We ran HSE06 with r²SCAN's spin-orbit shift on 1L-tungsten ditelluride/1L-palladium disulfide and found that its calculated band gap of the bottom layer is 2.21 eV and its calculated band gap of the top layer is 1.14 eV.
We ran HSE06 with r²SCAN's spin-orbit shift on 1L-MoTeSe/1L-PtTeS and found that its calculated band gap of the bottom layer is 1.23 eV and its calculated band gap of the top layer is 1.59 eV.
We ran HSE06 with r²SCAN's spin-orbit shift on 1L-hafnium diselenide/1L-platinum disulfide and found that its calculated band gap of the bottom layer is 2.62 eV and its calculated band gap of the top layer is 1.13 eV.
When Mo0.75W0.25Se2 on PtS2 is calculated with HSE06 with r²SCAN's spin-orbit shift, the calculated band gap of the bottom layer is 2.62 eV and the calculated band gap of the top layer is 1.78 eV.
When 1L-PbBi2Te4/1L-hafnium nitride bromide is calculated with HSE06 with r²SCAN's spin-orbit shift, the calculated band gap of the bottom layer is 2.97 eV.
When 1L-bismuth telluroiodide/1L-ZnPS3 is calculated with HSE06 with r²SCAN's spin-orbit shift, the calculated band gap of the bottom layer is 3.43 eV and the calculated band gap of the top layer is 1.17 eV.
We ran HSE06 with r²SCAN's spin-orbit shift on ZrS2 on InSe and found that its calculated band gap of the bottom layer is 2.39 eV and its calculated band gap of the top layer is 1.98 eV.
When WTeS on WS2 is calculated with HSE06 with r²SCAN's spin-orbit shift, the calculated band gap of the bottom layer is 2.04 eV and the calculated band gap of the top layer is 1.65 eV.
We ran HSE06 with r²SCAN's spin-orbit shift on 1L-molybdenum diselenide/1L-WSTe and found that its calculated band gap of the bottom layer is 1.65 eV and its calculated band gap of the top layer is 1.79 eV.
When 1L-lead(II) oxide/1L-titanium nitride bromide is calculated with HSE06 with r²SCAN's spin-orbit shift (remark: unreliable, as it has next to no gap), the calculated band gap of the bottom layer is 1.60 eV and the calculated band gap of the top layer is 3.56 eV.
We ran HSE06 with r²SCAN's spin-orbit shift on MoTeSe on Mo0.5W0.5Se2 and found that its calculated band gap of the bottom layer is 1.76 eV and its calculated band gap of the top layer is 1.59 eV.
We ran HSE06 with r²SCAN's spin-orbit shift on 1L-WSi2N4/1L-mercuric iodide and found that its calculated band gap of the bottom layer is 2.56 eV and its calculated band gap of the top layer is 2.73 eV.
We ran HSE06 with r²SCAN's spin-orbit shift on HfNCl on WTe2 and found that its calculated band gap of the bottom layer is 1.14 eV and its calculated band gap of the top layer is 3.37 eV.
We ran HSE06 with r²SCAN's spin-orbit shift on 1L-PtTeSe/1L-lead iodide and found that its calculated band gap of the bottom layer is 2.54 eV and its calculated band gap of the top layer is 1.13 eV.
When 1L-cadmium chloride/1L-copper tungsten sulfide is calculated with HSE06 with r²SCAN's spin-orbit shift, the calculated band gap of the bottom layer is 2.48 eV and the calculated band gap of the top layer is 5.39 eV.
When 1L-platinum disulfide/1L-platinum diselenide is calculated with HSE06 with r²SCAN's spin-orbit shift, the calculated band gap of the bottom layer is 1.74 eV and the calculated band gap of the top layer is 2.62 eV.